Task: estimate the WC+SOC result for ordered Hf0.5Ti0.5Al (P4/mmm, No. 123) (sheared by +1.5% between the [001] and [110] axes).
Answer: density of states within about 0.2 eV of the Fermi level 0.838 states/eV per atom and mean Fermi velocity 3.935 10⁵ m/s

Task: estimate the r2SCAN result for ZrAgZn2 (Fm-3m).
Answer: density 8.256 g/cm³, mean distance to the nearest neighbour 2.783 Å, lattice constant a 6.426 Å and mean distance from the Zr site to its 8 nearest neighbours 2.783 Å

When Ni2SrGe2 (ThCr2Si2 type, I4/mmm) is measured, the band gap is 0 eV (a metal, no gap).
Q: What does HSE03 give for Ni2SrGe2 (Fmmm, No. 69)?
A: The computed band gap is 0.00 eV.

Q: What does optB88-vdW give for Y2SbO2 (I4/mmm, No. 139)?
A: The density of states within about 0.2 eV of the Fermi level is 0.139 states/eV per atom.

Task: estimate the PBEsol on HSE06 bands+SOC result for ordered W0.5Mo0.5S2 (P-6m2, No. 187) ((0001)-plane biaxial strain: +1.5%).
Answer: electron mobility at 300 K (mean over directions) 257.9 cm²/(V s), electron mobility at 300 K (in the strained plane, on average) 386.9 cm²/(V s), electron mobility at 300 K (normal to the strained plane) 0.050 cm²/(V s), hole mobility at 300 K (mean over directions) 781.8 cm²/(V s), hole mobility at 300 K (in the strained plane, on average) 947.9 cm²/(V s) and hole mobility at 300 K (normal to the strained plane) 449.6 cm²/(V s)

Task: estimate the PBEsol result for AlIn2P3 (P-3m1, No. 164) ((0001)-plane biaxial strain: -3%, cell clamped out of plane).
Answer: density of states within about 0.2 eV of the Fermi level 0.449 states/eV per atom, Drude plasma energy (mean over directions) 5.654 eV, Drude plasma energy (in the basal plane) 5.622 eV, Drude plasma energy (along c) 5.718 eV, resistivity times mean free path, ρλ (mean over directions) 11.63 10⁻¹⁶ Ω m² and resistivity times mean free path, ρλ (in the basal plane) 11.63 10⁻¹⁶ Ω m²

Task: estimate the HSE06 result for L21 InPd2Gd.
Answer: computed band gap 0.00 eV

Task: estimate the HSE06 result for Pd2CaAsP3 (Imm2, No. 44) ((001)-plane biaxial strain: +2.4%).
Answer: computed band gap 0.00 eV